First-principles data

We ran r2SCAN on MnIrAl2 (space group I4/mmm) and found that its net magnetization is 0.00 Bohr magnetons per atom. When RbZn4As3 (space group P4/mmm) is calculated with r2SCAN, the net magnetization is 0.00 Bohr magnetons per atom. When Ba2TiO4 (space group Cmcm) is calculated with r2SCAN, the net magnetization is 0.00 Bohr magnetons per atom. We ran r2SCAN on Th2O3Br2 (space group R-3m) and found that its net magnetization is 0.00 Bohr magnetons per atom. We ran PBE on ThAu2Ge2 (space group I4/mmm) and found that its net magnetization is 0.00 Bohr magnetons per atom. We ran r2SCAN on SrB2C6 (space group P6/mmm) and found that its net magnetization is 0.00 Bohr magnetons per atom. We ran r²SCAN+rVV10 on Tl2SrHfS4 (space group C2/c) and found that its net magnetization is 0.00 Bohr magnetons per atom. We ran r²SCAN+D3 on TaAs2S2 (space group R3m) and found that its net magnetization is 0.00 Bohr magnetons per atom. We ran r²SCAN+D4 on TeCl2F2 (space group C2/c) and found that its net magnetization is 0.00 Bohr magnetons per atom. When ZrNbB2 (space group Amm2) is calculated with r2SCAN, the net magnetization is 0.00 Bohr magnetons per atom. When Ba2In13BiTe2 (space group Cmcm) is calculated with r²SCAN+rVV10, the net magnetization is 0.00 Bohr magnetons per atom. We ran PBEsol on double perovskite Cs2NaBiBr6 and found that its net magnetization is 0.00 Bohr magnetons per atom. When PbBeGeO4 (space group I-4) is calculated with r2SCAN, the net magnetization is 0.00 Bohr magnetons per atom. We ran r2SCAN on Li3LuAs2 (space group P-3m1) and found that its net magnetization is 0.00 Bohr magnetons per atom. We ran r2SCAN on NaTaMoO6 (space group R3) and found that its net magnetization is 0.00 Bohr magnetons per atom. When Sc2MoReC4 (space group P-6m2) is calculated with PBEsol, the net magnetization is 0.00 Bohr magnetons per atom. When LiCa2Pt2 (space group Immm) is calculated with PBEsol, the net magnetization is 0.00 Bohr magnetons per atom. We ran r²SCAN+rVV10 on rubidium(I) oxide (space group Pnma) and found that its net magnetization is 0.00 Bohr magnetons per atom. When SrCaSi (space group P4/nmm) is calculated with r2SCAN, the net magnetization is 0.00 Bohr magnetons per atom. When IrPdBe2 (space group Fm-3m) is calculated with r2SCAN, the net magnetization is 0.00 Bohr magnetons per atom. When Ba2NI (space group P-3m1) is calculated with r²SCAN+rVV10, the net magnetization is 0.00 Bohr magnetons per atom. When Hf6FeSb2 (space group P-62m) is calculated with r2SCAN (remark: the magnetic order is undecided), the net magnetization is 0.17 Bohr magnetons per atom. When double perovskite Cs2BiCuBr6 is calculated with r2SCAN, the net magnetization is 0.00 Bohr magnetons per atom. When BiInTeSe2 (space group R3m) is calculated with r2SCAN, the net magnetization is 0.00 Bohr magnetons per atom.